We ran rev-vdW-DF2//r²SCAN+rVV10 on SF4 adsorbed on α-quartz SiO2(0001) with 9.7 geminal silanols per nm² (coverage 0.70 per nm², intact) (remark: the same calculation in r2SCAN+rVV10 missed its lab check) and found that its adsorption energy (negative if bound) is -0.27 eV.